Simulation summary

## Mn2Be [I4/mcm]
DFT (r2SCAN) results
D_calc: 5.63 g/cm^3
E_compound − E_competing phases: 63 meV atom⁻¹
energy of cohesion: 3.48 eV per atom
electronic density of states at the Fermi level N(E_F): 0.34 per eV per atom

## Li2FeBr4 [Cmmm, No. 65]
DFT (r2SCAN) results
D_calc: 3.99 g/cm^3
E_compound − E_competing phases: 7 meV atom⁻¹
energy of cohesion: 3.17 eV per atom

## O'3-NaNiO2 [C2/m, No. 12]
DFT (r2SCAN) results
D_calc: 4.83 g/cm^3
E_compound − E_competing phases: -24 meV atom⁻¹
energy of cohesion: 4.26 eV per atom
lab value: density = 4.72 g/cm³ (monoclinic low-temperature form)

## AgCuF6 [R-3, No. 148]
DFT (r2SCAN) results
D_calc: 4.75 g/cm^3
E_compound − E_competing phases: 1 meV atom⁻¹
energy of cohesion: 2.92 eV per atom

## MgSO4·H2O [C2/c]
DFT (r2SCAN) results
D_calc: 2.58 g/cm^3
E_compound − E_competing phases: -27 meV atom⁻¹
energy of cohesion: 4.41 eV per atom
lab value: density = 2.6 g/cm³ (kieserite, specific gravity of natural mineral)

## ZnTe2O5 [Pbcn]
DFT (r2SCAN) results
D_calc: 5.68 g/cm^3
E_compound − E_competing phases: 25 meV atom⁻¹
energy of cohesion: 3.74 eV per atom

## Ga2GeSe [P-4m2, No. 115]
DFT (r2SCAN) results
D_calc: 5.08 g/cm^3
energy of cohesion: 3.36 eV per atom

## Cs3CoCl5 [I4/mcm, No. 140]
r2SCAN+U+rVV10 results
D_calc: 3.53 g/cm^3

## Rb2AsTe3 [P-1, No. 2]
r2SCAN+rVV10 results
D_calc: 4.38 g/cm^3
energy of cohesion: 2.69 eV per atom

## CaSn2Cl6 [Amm2, No. 38]
r2SCAN+rVV10 results
D_calc: 3.68 g/cm^3
E_compound − E_competing phases: 19 meV atom⁻¹
energy of cohesion: 3.62 eV per atom

## PbFeF5 [C2/c, No. 15]
r2SCAN+U results
D_calc: 5.31 g/cm^3
E_compound − E_competing phases: 35 meV atom⁻¹

## CuCr2O7 [C2/c, No. 15]
DFT (PBE) results
D_calc: 2.25 g/cm^3
E_compound − E_competing phases: -1 meV atom⁻¹
energy of cohesion: 4.83 eV per atom

## Na2B2F7(BF4) [C2, No. 5]
DFT (PBE) results
D_calc: 1.54 g/cm^3
E_compound − E_competing phases: 14 meV atom⁻¹
energy of cohesion: 5.01 eV per atom

## (C7H13N)(CBr4) [R3m, No. 160]
r2SCAN+D4 results
D_calc: 2.25 g/cm^3
E_compound − E_competing phases: 219 meV atom⁻¹

## BaC6 [R-3m]
DFT (r2SCAN) results
D_calc: 4.05 g/cm^3
energy of cohesion: 6.96 eV per atom
electronic density of states at the Fermi level N(E_F): 0.21 per eV per atom

## cubic CsPbCl3 [Pm-3m, No. 221]
DFT (r2SCAN) results
D_calc: 4.06 g/cm^3
energy of cohesion: 3.25 eV per atom
lab value: density = 4.168 g/cm³ (cubic perovskite, 323 K, X-ray)

## Pd2PbSn3 [Fmm2, No. 42]
DFT (r2SCAN) results
D_calc: 9.87 g/cm^3
E_compound − E_competing phases: 92 meV atom⁻¹
energy of cohesion: 3.71 eV per atom
electronic density of states at the Fermi level N(E_F): 0.43 per eV per atom

## Tl2PbZrS4 [C2/c, No. 15]
DFT (PBE) results
D_calc: 6.56 g/cm^3
E_compound − E_competing phases: -8 meV atom⁻¹
energy of cohesion: 4.08 eV per atom

## Dy(OH)3 [P63/m, No. 176]
DFT (r2SCAN) results
D_calc: 4.06 g/cm^3
E_compound − E_competing phases: 114 meV atom⁻¹
lab value: Dy(OH)3 (hexagonal, P63/m): density = 5780 kg/m³

## NaZn4Bi3 [R-3m]
DFT (r2SCAN) results
D_calc: 7.15 g/cm^3
E_compound − E_competing phases: 106 meV atom⁻¹
energy of cohesion: 1.74 eV per atom
electronic density of states at the Fermi level N(E_F): 0.14 per eV per atom

## Pb2CrTiO6 [I4mm, No. 107]
DFT (r2SCAN) results
D_calc: 7.87 g/cm^3
E_compound − E_competing phases: 67 meV atom⁻¹
energy of cohesion: 5.22 eV per atom

## BaCoN [Pnma, No. 62]
DFT (r2SCAN) results
D_calc: 5.73 g/cm^3
E_compound − E_competing phases: -70 meV atom⁻¹
energy of cohesion: 4.40 eV per atom
electronic density of states at the Fermi level N(E_F): 0.04 per eV per atom

## Rb2AuSn [P-4m2, No. 115]
DFT (r2SCAN) results
D_calc: 5.00 g/cm^3
E_compound − E_competing phases: 39 meV atom⁻¹
energy of cohesion: 2.36 eV per atom

## WAlGe [I4mm, No. 107]
DFT (PBE) results
D_calc: 10.24 g/cm^3
energy of cohesion: 5.22 eV per atom
electronic density of states at the Fermi level N(E_F): 0.50 per eV per atom